First-principles data

Formula  Symmetry  Case  Functional  Result
(100)-oriented ordered In0.6Ga0.4As surface  C2  14.0 Å slab  r2SCAN meta-GGA  mean nearest-neighbour (NN) spacing 2.542 angstrom; height difference between the highest and lowest nuclei in the film 13.87 angstrom; shortest interatomic distance 2.455 angstrom
(110)-oriented RhNiCuGa surface  F-43m  4.1 Å slab  r2SCAN meta-GGA  mean nearest-neighbour (NN) spacing 2.472 angstrom; height difference between the highest and lowest nuclei in the film 2.323 angstrom; shortest interatomic distance 2.458 angstrom
(110)-oriented MgHfNiZn surface  F-43m  8.9 Å slab  r2SCAN meta-GGA  mean nearest-neighbour (NN) spacing 2.607 angstrom; height difference between the highest and lowest nuclei in the film 6.977 angstrom; shortest interatomic distance 2.520 angstrom
Mg3Pd  -  (11-20) film, about 12 Å thick, with Au for the outermost Mg  DFT (PBEsol)  mean nearest-neighbour (NN) spacing 2.629 angstrom; separation of the outermost nuclei along the surface normal 8.892 angstrom; nearest-neighbor distance between a substituted site and the rest of the film 2.636 angstrom